Calculated properties

1. interstitial H near the interface of pseudomorphic Si0.5Ge0.5 on Si(001), 1.4 Å into the Si0.5Ge0.5 from interface 1, bonded to 1 Ge + 1 Si at charge +1, bonded to 1 Si at charge -1: r2SCAN meta-GGA (remark: one site in one model; its depth differs with its charge; the same calculation in HSE06 missed its lab check) defect transition level (+1/-1) above E_V of Si0.5Ge0.5 0.01 eV
2. O vacancy near the SiO2/Si0.5Ge0.5(001) interface, with Si0.5Ge0.5 strained to Si, d = 4.5 Å from interface 2 into a-SiO2, local coordination 2 × Si: HSE06 hybrid DFT (remark: one site in one model; one charge is only metastable; this method missed its lab check) defect transition level (+1/0) above E_V of Si0.5Ge0.5 -2.40 eV, trap depth below the Si0.5Ge0.5 conduction band edge, +1/0 transition 3.14 eV, ε(+1/0) − E_VBM, a-SiO2 2.00 eV, CTL (+1/0) depth below the a-SiO2 CBM 5.47 eV